PET-OMat-S (machine-learned potential) predicts that Nb3TiC2N2 in Pmm2 (remark: without LO-TO splitting) has a top optical phonon of 692 cm-1.